Calculated properties

NiSi2, open [11-2] step on the (111) surface, fluorite structure, unreconstructed, terrace ending in a whole Si-Ni-Si layer, one layer high, from the vicinal (597) surface with terraces 13.3 Å wide, second lowest-energy edge termination in PBEsol at midway chemical potentials, whose least coordinated atom is Si with 5 neighbours, with 1 more Si atom per period than the crystal and its terraces would have, for the Ni atom with 6 neighbours within 2.80 Å by DFT (PBEsol) -> outward displacement from the bulk position normal to the vicinal surface -0.17 angstrom, average bond length change relative to bulk -1.5 %, occupied d-band center relative to the Fermi level -2.91 eV
W (Im-3m), [01-1]-oriented step edge, as found on vicinal surfaces inclined toward (111), on the (211) face, unreconstructed, one layer high, from the vicinal (533) surface with terraces 14.6 Å wide, for the W atom with 7 neighbours within 3.28 Å by DFT (PBEsol) -> outward displacement from the bulk position normal to the vicinal surface -0.26 angstrom, average bond length change relative to bulk -4.4 %, occupied d-band center relative to the Fermi level -2.14 eV
Ga2O3 (R-3c), (0001) slab, corundum-type structure, 17.9 Å slab, relaxed in the 1×1 cell, cut between atomic planes 0.60 Å apart, with Ga outermost on both sides, for the outermost Ga atom by r2SCAN meta-GGA -> z − z_bulk (z along the outward surface normal) -0.70 angstrom, displacement parallel to the surface from the ideal bulk site 0.00 angstrom, q_Bader 1.84 e, d_min(Ga-O) 1.776 angstrom
Co (Fm-3m), B step edge (close-packed, triangular microfacet) on the (111) face, unreconstructed, one layer high, from the vicinal (221) surface with terraces 7.1 Å wide, mean over the Co atoms with 9 neighbours within 2.94 Å by DFT (PBEsol) -> outward displacement from the bulk position normal to the vicinal surface -0.04 angstrom, average bond length change relative to bulk -1.0 %, occupied d-band center relative to the Fermi level -2.09 eV, local magnetic moment 1.71 μB
Si2N2O (Cmc21), (010) slab, sinoite structure, axes c < b < a, 16.5 Å slab, relaxed in the 1×1 cell, cut between atomic planes 1.37 Å apart, with N outermost on both sides, for the O atom 0.93 Å below the outermost atom by r2SCAN meta-GGA -> z − z_bulk (z along the outward surface normal) 0.00 angstrom, displacement parallel to the surface from the ideal bulk site 0.18 angstrom, q_Bader -1.65 e, d_min(O-Si) 1.629 angstrom